First-principles data

PBEsol gives hexagonal AsC2GaMn4 (P-6m2, No. 187) (spins ferromagnetic) a density of states N(E) averaged over approximately EF ± 0.2 eV of 0.588 states/eV per atom, a spin polarization near the Fermi level of -25.34 % and a max. atomic spin moment ms of 1.734 μ_B.
r2SCAN gives tetragonal FeMn4Ni4Pt (P4mm, No. 99) a density of states N(E) averaged over approximately EF ± 0.2 eV of 0.557 states/eV per atom, a spin polarization near the Fermi level of -51.87 % and a max. atomic spin moment ms of 3.749 μ_B.
LDA gives ScNiO3 (R3c) a density of states N(E) averaged over approximately EF ± 0.2 eV of 0.471 states/eV per atom, a spin polarization near the Fermi level of -11.51 % and a max. atomic spin moment ms of 0.386 μ_B.
HSE06 gives hexagonal Hf3Pb3Pd2 (P-62m, No. 189) a density of states N(E) averaged over approximately EF ± 0.2 eV of 0.454 states/eV per atom.